Simulation summary

PbSSe$_3$Zn$_3$ (space group P3m1, #156), with the lattice vectors of CdZn$_3$SSe$_3$
functional: DFT-PBEsol
softest optical mode frequency at q = 0 (negative if unstable): -29.91 cm-1

AgAlSTe (space group I2$_1$2$_1$2$_1$, #24)
functional: DFT-HSE06
calculated electronic band gap: 1.93 eV

Al$_2$PtSrZn (space group I4mm, #107)
functional: r²SCAN-L
formation energy from the elements: -0.67 eV/atom

Sr3CaSb4N4 (space group Cm)
functional: PET-OMAD-S (machine-learned potential)
transverse acoustic velocity v$_T$ in polycrystalline form: 2.284 km/s
θ$_D$ from elastic constants: 267.6 K

hexagonal BaBr2 (space group P-62m), -1.5% uniaxial strain along [1-100]
functional: DFT-HSE06
calculated electronic band gap: 5.02 eV

MgZr2Cu (space group P4mm)
functional: PET-MAD-S 1.6 (machine-learned potential)
Voigt–Reuss–Hill shear modulus: 29.83 GPa
modulus of elasticity (Hill average): 77.72 GPa
single-crystal elastic constant C11: 95.17 GPa
single-crystal elastic constant C12: 37.90 GPa
single-crystal elastic constant C13: 56.77 GPa
single-crystal elastic constant C33: 105.2 GPa

Ag$_3$Cu$_2$Sr (space group R3m, #160)
functional: DFT-PBEsol
DOS within ~0.4 eV of E$_F$: 0.429 states/eV per atom
max. Γ phonon freq. (computed cell): 244.6 cm-1

BiSBr (space group P21/m), +1.6% biaxial strain in the (100) plane, other dimensions held
functional: r²SCAN+D3(BJ)
softest optical mode frequency at q = 0 (negative if unstable): 37.29 cm-1

WMnRuAl (space group F-43m)
functional: DFT-r2SCAN
formation energy from the elements: -0.28 eV/atom

Cd$_2$Te$_7$Zn$_5$ (space group R3m, #160)
functional: PET-MAD-S 1.6 (machine-learned potential)
bulk modulus: 44 GPa

Ga$_2$MgSSe$_2$Te (space group P1, #1)
functional: DFT-PBEsol
calculated electronic band gap: 1.77 eV

nickel(II) stannate (space group R3c, #161)
functional: DFT-PBEsol
remark: not the ground state
single-crystal elastic constant C44: 91.88 GPa
largest on-site spin moment: 1.562 μ_B
Poisson's ratio (Hill): 0.312
longitudinal sound velocity v$_l$ (polycrystalline): 6.559 km/s
transverse acoustic velocity v$_T$ in polycrystalline form: 3.428 km/s
θ$_D$ from elastic constants: 514.6 K